DFT results

[r²SCAN on r²SCAN+rVV10 geometries] hydroxylated monoclinic HfO2(-111), with 2.3 terminal OH, 2.3 bridging OH and 2.3 H2O per nm², surface Hf atom (bonded to 6 O, and to Cl of the adsorbate; 1.9 Å below the adsorbate-free surface's top heavy atom; one of 2 alike) beside reacted SiCl4 (split into Cl3Si (on Hf and O) and Cl (with no bond to the surface)), coverage 0.76 per nm² (remark: other products may be lower): ground-state QTAIM charge of Hf = 2.64 e, q_Bader(Hf) with the core hole (hole charge included) = 2.77 e